Calculated properties

Formula  Case  Functional  Remark  Result
unsupported 8-cation-layer (101) slab cleaved from ferroelectric o-HfO2 (Pca21)  P ∥ c, 1 HF(ads) per face, 36 Å² cell  r2SCAN+rVV10  not checked against measurements  layer-resolved ECoN, cation layer 7 from the positive (P+) polar surface 6.2; layer-resolved ECoN, cation layer 8 from the positive (P+) polar surface 5.5
unsupported 8-cation-layer (011) slab cleaved from ferroelectric o-Hf0.5Zr0.5O2 (Pca21)  polar axis c, Hf and Zr in alternate planes, with 1 × (3 O replaced by 2 N) on each face per 37 Å² cell  r2SCAN+rVV10  not checked against measurements  layer-resolved ECoN, cation layer 7 from the positive (P+) polar surface 6.3; layer-resolved ECoN, cation layer 8 from the positive (P+) polar surface 4.8
freestanding ZrO2 membrane with (100) faces and 8 cation layers, derived from the tetragonal P42/nmc polymorph  Miller indices referred to a 3.6 × 3.6 × 5.2 Å cell, 3 HF adsorbed per 37 Å² surface cell on each side  r2SCAN+rVV10  not checked against measurements; it may have no barrier to the lower form; sensitive to the arrangement of H; only metastable  ECoN in cation layer 7 (numbered from the side with the higher vacuum level) 6.8; ECoN in cation layer 8 (numbered from the side with the higher vacuum level) 6.2